Calculated properties

Within r2SCAN meta-GGA, a neutral vacancy on the O sublattice (3-fold site) in magnesium titanium oxide MgTi$_{4}$O$_{8}$ [I$\bar{4}$m2] (26 atoms/cell) is found to have a mean outward NN displacement Δr around the defect of 0.009 Å and a maximum atomic displacement in the host lattice of 0.056 Å. Nb$_{3}$CN$_{2}$ [R32] was studied in HSE12, where its DOS near E$_{F}$ (about ±0.4 eV) equals 0.272 states/eV per atom. Sb incorporated on the P sublattice in Al$_{2}$BP$_{2}$As [I$\bar{4}$m2] (1/18 substitution) was studied in WC (remark: doubtful: it includes the strain energy of another functional's geometry), where its ΔE$_{sub}$ equals 1.18 eV. Within r2SCAN+SOC, the Hf-Zr-Ru-Co compound HfZrRuCo [F$\bar{4}$3m] is found to have a DOS near E$_{F}$ (about ±0.2 eV) of 0.403 states/eV per atom, a maximum spin magnetic moment on a single atom of 1.452 μ_B and a max. abs. orbital moment on a single atom of 0.057 μ_B. Within r2SCAN+rVV10, Ga incorporated on the Al sublattice (site 2 of 2) in Ta-Co-Al compound TaCo$_{4}$Al$_{3}$ [I4/mmm] (1/12 substitution) is found to have a ΔE$_{sub}$ of 0.56 eV. A nanosheet of ZrS$_{2}$IBr [P$\bar{1}$] (1 monolayer) was studied in rev-vdW-DF2, where its E$_{vac}$ − E$_{VBM}$ equals 6.29 eV. Within r2SCAN meta-GGA, neutral H in an interstitial position in Mg-Hf-Ni compound MgHfNi$_{4}$ [F$\bar{4}$3m] (24 atoms/cell) is found to have a DOS near E$_{F}$ (about ±0.4 eV) of 0.692 states/eV per atom. C incorporated on the N sublattice (site 3 of 4) in indium gallium nitride InGaN$_{2}$ [Pc] (1/16 substitution) was studied in r2SCAN meta-GGA, where its ΔE$_{sub}$ equals 3.30 eV. Within DFT (PBEsol), the (110) surface of Cd3HgO4 [Pmn21] (9.6 Å film) is found to have an E$_{vac}$ − E$_{VBM}$ of 6.00 eV. K substituting for Sr in SrRu2BGe2 [P4/mmm] (1 in 4) was studied in HSE06 hybrid DFT, where its ΔE$_{sub}$ equals 1.50 eV. CsErS2 [R-3m] was studied in DFT (PBEsol), where its magnetic moment per atom equals 0.75 Bohr magnetons per atom. UReB3 [P63/mmc] was studied in HISS, where its DOS near E$_{F}$ (about ±0.4 eV) equals 0.145 states/eV per atom. The (11-20) surface of Hf4C2AsS [P-6m2] (6.7 Å film) was studied in DFT (PBEsol), where its work function Φ equals 3.84 eV. The (1 0 0) facet of calcium iridium phosphide CaIrP [I4$_{1}$md] (8.3 Å thick film) was studied in r2SCAN+SOC, where its work function Φ equals 3.27 eV. TlNO$_{2}$ (thallium nitrite) [P3$_{1}$21] was studied in DFT (PBEsol), where its ΔE$_{f}$ equals -0.45 eV atom⁻¹. Measurements on TlNO2 (cubic, Pm-3m) find a formation enthalpy of -142 kJ/mol (298 K). Within DFT (PBEsol), the (1 0 0) facet of hafnium boride Hf$_{2}$B$_{3}$ [Cmcm] (6.9 Å thick film) is found to have a DOS near E$_{F}$ (about ±0.2 eV) of 0.525 states/eV per atom.